Calculated properties

With r2SCAN+rVV10, we obtain for S5 Se3 Sn2 Ti2 (Pm, #6) (remark: doubtful: it includes the strain energy of another functional's geometry) a formation energy per atom of -0.9 eV per atom.
Calculations on Ga2 In6 Se5 Te3 (Pm, #6) with DFT-LDA (remark: doubtful: it includes the strain energy of another functional's geometry) yield a formation energy per atom of -0.4 eV per atom.
With PET-OMat-S (machine-learned potential), we obtain for a freestanding sheet of Bi1 Sb1 Sn1 Te4 (C2/m, #12) (1 layer) (remark: doubtful: it includes the strain energy of another functional's geometry) a formation energy per atom of -0.2 eV per atom.
With revPBE, we obtain for K2 Nb1 O6 Ta1 (P4/mmm, #123) a formation energy per atom of -2.5 eV per atom.
With DFT-LDA, we obtain for Ga3 In1 Sb4 (P-43m, #215) a formation energy per atom of -0.1 eV per atom.
With r2SCAN meta-GGA, we obtain for Al3 Ga2 In3 N1 P7 (Cm, #8) (remark: doubtful: it includes the strain energy of another functional's geometry) a formation energy per atom of -0.5 eV per atom.
With MACE-MPA-0+D3(BJ) (machine-learned potential), we obtain for S10 Sn3 Ti2 (C2/m, #12) a formation energy per atom of -0.9 eV per atom.
With MACE-MPA-0 (machine-learned potential), we obtain for mattagamite (cobalt ditelluride) a formation energy per atom of -0.2 eV per atom. Experimentally, CoTe2 (Pnnm) has a formation enthalpy of -19.5 kcal/mol (measured at 603-723 K, corrected to 298 K with estimated heat capacity change, emf cell).